DFT (LDA) run on bilayer of α-In2Se3-type In2S3 (fourfold side down) on α-In2Se3-type In2S3 (fourfold side up) sliding from AcBbA BcCaB to AcBbA CaAbC stacking, +4% in-plane biaxial strain, sites labeled bottom to top, uppercase for anions and lowercase for cations (remark: not checked against measurements; the LDA lacks long-range dispersion) finished: interlayer binding energy = 10.72 meV/Å^2
rev-vdW-DF2//r²SCAN+rVV10 run on wurtzite ZnO(10-10) with 4.5 H/nm² adsorbed on the bare surface, 1.34 nm² surface cell finished: vacuum level shift relative to the unmodified surface, referenced to the electrostatic potential deep in the slab = 0.24 eV
DFT (r2SCAN) run on amorphous In-Ga-Zn oxide (In:Ga:Zn = 4:1:1), O atom (bonded to 3 In and 1 Zn; 2.86 Å from the defect) at an O vacancy (charge 0; the missing O was bonded to 4 In; nearest metals In at 1.9 Å, In at 2.2 Å, In at 2.3 Å, In at 2.7 Å and In at 3.9 Å) (remark: such values missed their lab check; a learned potential made the glass) finished: ¹⁷O C_Q = 2.75 MHz, EFG tensor asymmetry = 0.16
BEEF-vdW on rescaled rev-vdW-DF2 geometries run on outward transport of nitrogen atoms at the RuAl (100) facet terminated by aluminum, 4 N* per cell, areal density 5.6 nm⁻², weakest-binding N emerging from its minimum-energy site ≤ 2.15 Å deep to its minimum-energy surface site, other N* staying adsorbed (remark: not checked against measurements; metastable, as a structure with another adatom moved lies lower; the saddle leads to a state with another adatom moved; not the effective barrier, as the route passes a lower minimum that would trap the atom) finished: saddle-point energy relative to the initial site, ZPE not included = 0.08 eV
r²SCAN ΔSCF on r²SCAN+rVV10 geometries run on bare Cu2O (111) substrate, O atom (bonded to C, and to 2 Cu of the surface) of intact adsorbed Mo(CO)6, θ = 0.81 nm⁻² (remark: its lab check passed, but had no case like this; another termination may be more stable; the surface is metastable, as it has a lower form; partly dissociated, with a bond stretched by over 18%; includes a rearrangement of the slab; a bond of the surface opens; less sure, as electrons probably drifted into a level that the hole pulls down) finished: O 1s binding energy (referenced to the vacuum level of the adsorbate-free surface, calibrated to one measured line) = 536.47 eV, O 1s CLS relative to the substrate component = 0.73 eV, final-state contribution to the O 1s core-level shift relative to the substrate peak = 0.62 eV
harmonic transition-state theory on optB88-vdW//rev-vdW-DF2 run on reaction TiF4* → TiF3* + F* on Al-terminated γ-TiAl(110) precovered with 8.8 H per nm², surface cell area 1.37 nm² (remark: the same calculation in rev-vdW-DF2 missed its lab check on clean surfaces' barriers; may be too fast, as any rise to the separated fragments isn't counted) finished: log10(k_1/s⁻¹), forward step, T = 200 °C = 0.9, log10(k_1/s⁻¹), forward step, T = 300 °C = 3.1, log10(k_1/s⁻¹), forward step, T = 400 °C = 4.7, log10 of the reactive sticking probability at 300 °C, assuming no blocking by the layer = 0.0
hybrid DFT (HSE06) run on beta-silicon nitride, Tc on the Si site (Tc_Si), spin magnetic moments of 2 and 1 μB in charge states -5 and -6, respectively (remark: an unsure charge correction) finished: (-5/-6) defect level above the top of the valence band = 5.57 eV, (-5/-6) defect level below the bottom of the conduction band = 0.20 eV
rev-vdW-DF2 run on chd adsorbed on Ru(0001) precovered with 1.9 chd per nm², 1.59 nm² cell, chd: 1,3-cyclohexadiene (remark: this method missed its lab check on clean surfaces; the clean surface's cell may differ in width) finished: ΔE_ads relative to the clean surface (positive = weaker adsorption) = 0.49 eV
RPBE ΔSCF on r²SCAN+rVV10 geometries run on clean Mo(110), O atom (bonded to C, and to 3 Mo of the surface) of intact adsorbed 2,2,6,6-tetramethyl-3,5-heptanedione (enol), θ = 0.65 nm⁻² (remark: not checked against measurements) finished: core-level O 1s binding-energy shift (relative to O bonded to C in gaseous Hthd, after adding the adsorbate-free surface's work function) = -0.86 eV
rev-vdW-DF2 run on SiH3Cl* → SiH2Cl* + H* over Si-terminated TaSi2(10-12) in the presence of 3.9 N(CH3)2 per nm², surface cell area 1.53 nm² (remark: this method missed its lab check on clean surfaces' barriers; the saddle has no imaginary mode on a rigid slab; the layer rearranges into a higher form than its reference, and a lower one may exist; any barrier to entering the layer is left out) finished: transition-state energy relative to the gas-phase reactant = -0.18 eV
ωB97M-V/SMD//B3LYP-D4 run on transition state 3 along the aqueous-phase H2O2 oxidation pathway of the In-P bond in cluster In(OH)2(H2O)-PH2, representing InP, no further explicit waters, etchant at 1 mol/L, multistep oxidation; at this point: P-O forms, In-P breaks, O-O breaks and H transfer (remark: probably too high, as this functional overestimates saddles with a long O-O bond) finished: bond order (Wiberg) of the In–P linkage to the departing fragment = 0.22, intrinsic atomic orbital (IAO) charge on the In center = 1.57 e, q_IAO(leaving P) = 0.38 e
HSE06 ΔSCF run on amorphous ZrO2 film on amorphous Al2O3, Zr atom (bonded to 6 O at 2.03 to 2.31 Å; 2.5 Å from the defect's centre; 4.1 Å into the amorphous ZrO2 from the interface) at an O vacancy (charge +1; spin moment 1 μB; 5.6 Å into the amorphous ZrO2 from the interface) in a stack (remark: atoms' shifts narrowly missed their lab check; one small model of the interface; the mean of any spin-split line; includes a wider rearrangement of the stack) finished: Zr 3d BE shift vs. the same atom without the defect = -1.43 eV
hybrid DFT (HSE06) run on HfZrO4 [Pc], Sc on Hf's site next to a vacancy of O, on the O site with 2 Hf + 2 Zr neighbours at a mean 2.19 Å, net spin 0 μB at charge -1 and 1 μB at charge -2 (remark: the pair isn't bound at some charges) finished: mass-weighted displacement ΔQ between charge states -1 and -2 = 1.97 amu^½ Å, peak atomic displacement for the -1/-2 charge-state pair = 0.12 angstrom
G0W0@ωB97X-D3(BJ)//ωB97X-D3(BJ) run on gaseous MoF5(OH), name: pentafluoro(hydroxo)molybdenum (remark: not checked against measurements) finished: IE of occupied level 7, numbered from the top with degenerate levels merged = 18.0 eV, IE of occupied level 8, numbered from the top with degenerate levels merged = 18.9 eV, IE of occupied level 9, numbered from the top with degenerate levels merged = 20.2 eV, IE of occupied level 10, numbered from the top with degenerate levels merged = 32.7 eV, IE of occupied level 11, numbered from the top with degenerate levels merged = 36.5 eV, IE of occupied level 12, numbered from the top with degenerate levels merged = 37.3 eV
rev-vdW-DF2 run on hydrogen adatom on Si-terminated NiSi2(111) bearing 13.0 preadsorbed Si atoms per square nanometre, surface cell area 1.15 nm² (remark: this method missed its lab check on clean surfaces) finished: E_form (ref. H2(g)) = -0.31 eV, ΔE_ads relative to the clean surface (positive = weaker adsorption) = -0.03 eV
ωB97M-V//r²SCAN+rVV10 run on ClF3 + chlorinated monoclinic HfO2(-111) system with 2.3 terminal and 6.9 bridging Cl per nm², undissociated, 0.76 molecules/nm² (remark: not checked against measurements; partly dissociated, with a bond stretched by over 18%; at best metastable, as a reacted form is lower in r2SCAN+rVV10) finished: ΔE_ads (negative means binding) = -0.42 eV